Simulation summary

When the etch step (*Si)SiBr3 + Br2(g) → *SiBr + SiBr4(g) (Br2 breaking the last Si-Si back bond) on Si(111) with one H on each top Si atom (surface unit cell of 1.15 nm²) is calculated with transition-state theory on rev-vdW-DF2//r²SCAN+rVV10 (remark: r2SCAN+rVV10 missed its lab check on barriers; a lower path may exist), the log10 r (r in s⁻¹ per free site) from the gas phase at 1 Torr, 25 °C is -14.8, the log10 r (r in s⁻¹ per free site) from the gas phase at 1 Torr, 250 °C is -7.6, the log10 r (r in s⁻¹ per free site) from the gas phase at 1 Torr, 600 °C is -3.6, the log10 of the unimolecular rate constant in s⁻¹ at 25 °C, adsorbed state to transition state is -9.5, the log10 of the unimolecular rate constant in s⁻¹ at 250 °C, adsorbed state to transition state is -0.2 and the log10 of the unimolecular rate constant in s⁻¹ at 600 °C, adsorbed state to transition state is 4.8. When an O atom (bonded to H and C, and to Mo of the surface) of intact adsorbed acetic acid on pristine molybdenum (110) substrate (θ = 0.89 nm⁻²) is calculated with r²SCAN ΔSCF on r²SCAN+rVV10 geometries, the binding energy of the O 1s photoemission line (zero at the Fermi level, calibrated using one measured line) is 533.53 eV. We ran PBEsol on r²SCAN+rVV10 geometries on a slab model of the orthorhombic Pca21 HfO2 (101) surface (free-standing, 8 cation layers) (polar direction [001], 1×2 periodicity, OH⁻/H⁺ adsorbed on the positive/negative surface, 1 of each ion per 73 Å² cell) (remark: not checked against measurements) and found that its bulk energy difference ΔE, parent phase minus monoclinic (P21/c) phase is 60.0 meV per cation. When a slab model of the orthorhombic Pca21 Hf0.5Zr0.5O2 (001) surface (free-standing, 6 cation layers) (polar axis c, Hf and Zr in alternate planes, 1×2 cell, with 2 × (OH⁻ added on the positive face and H⁺ added on the negative face), doped with 1 La for Hf and 1 interstitial H per 53 Å² cell, dopants in the middle layers) is calculated with PBEsol on r²SCAN+rVV10 geometries (remark: not checked against measurements; includes a lasting rearrangement of the host; sensitive to the arrangement of H; its sign can depend on which middle layer the dopants took), the change in the vacuum level difference across the slab relative to the undoped slab (positively polarised face minus negatively polarised face) is -0.97 eV. We ran DFT-r2SCAN on NiSi(010) surface, MnP prototype, beneath a thin TiN film quenched from the melt (layer with 44 atoms nm⁻², mean of 2 structures, cell cross-section 114 Å²) (remark: not checked against measurements; a learned potential made the layer; so thin a layer can crystallize, which makes the result depend on the cell; a lower electronic state was found but not used) and found that its k∥-conserving fraction of electron reflection is 0.39 and its probability of electron reflection into another band is 0.57. We ran LAK with a full core hole on r²SCAN geometries on an O atom (neighbours Ga at 1.84 Å (which has 4 O), In at 2.11 Å (5 O), In at 2.16 Å (5 O)) in amorphous oxide with a metal composition of In:Ga:Zn = 2:2:1 (quenched structure 4, no defects, broadening of 1 eV, energy axis shifted so the ZnO peak matches experiment) (remark: not checked against measurements; a learned potential made the glass) and found that its O K-edge absorption cross section at the 1st of 2 peaks is 0.89 Mb and its O K-edge absorption cross section at the 2nd of 2 peaks is 0.89 Mb. We ran PBE0-D3(BJ) on the gas-phase reaction HfCl3 → HfCl2 + Cl (remark: not checked against measurements) and found that its bond dissociation energy at 298 K (as an enthalpy) is 507.9 kJ/mol and its entropy of reaction at 298 K and 1 bar is 123 J/(mol K). We ran rev-vdW-DF2 on the decomposition of surface-bound CH3NHCH to surface-bound CH3NHC and hydrogen adatom on Ru(10-11) and found that its r(C···H) of the scissile bond in the transition structure is 1.50 Å, its magnitude of the imaginary vibrational wavenumber at the saddle point, slab kept rigid is 722 1/cm, its net QTAIM charge on the adsorbate in the transition state is -0.31 e and its ZPE correction to the forward barrier is -0.14 eV. We ran LAK on r²SCAN geometries on an In atom (bonded to 5 O at 2.06 to 2.24 Å) in a-InGaZnO4 (cooling rate 270 K/ps) (sample 8, generated by quenching, no defect introduced) (remark: such values missed their lab check, which had only other elements; a learned potential made the glass; the sign means little, as η is near 1) and found that its C_Q (e²qQ/h) of ¹¹⁵In is 95 MHz. We ran ωB97M-V//ωB97X-D3(BJ) on gaseous RuF2(CO) (name: carbonyldifluororuthenium) and found that its Ru 4d character of the vertically ionized orbital is 59 %, its F 2p character of the vertically ionized orbital is 27 %, its O 2p character of the vertically ionized orbital is 8 % and its root-mean-square radius of the orbital emptied on vertical ionisation is 1.5 Å. We ran HSE06 (relaxed in HSE06) on a single H2O inserted into amorphous In-Ga-Zn oxide (10:1:1 cation ratio) as an intact molecule or an OH pair (at a site beside a void where it rests at charge 0 as two hydroxyls, with O bonded to In at 2.15 Å, In at 2.17 Å, and O bonded to In at 2.22 Å, In at 2.23 Å, In at 2.25 Å) (remark: a learned potential made the glass; not checked against measurements, and a related check on crystals missed; one site in one model) and found that its total energy of the two-hydroxyl configuration minus that of the molecular configuration is -1.24 eV. We ran r²SCAN with HSE06 band edges on the point defect Na(Si) in beta-Si3N4 (best-case growth conditions for incorporation, μ_Na = -0.97 eV and μ_Si = -1.6 eV with the elemental standard states as zero) (remark: not converged with the cell's size; an unsure finite-size correction; not checked against measurements) and found that its defect formation energy at the valence band maximum (q = +3) is 6.25 eV, its defect formation energy at the valence band maximum (q = -3) is 14.22 eV and its formation energy with the Fermi level at midgap is 5.57 eV.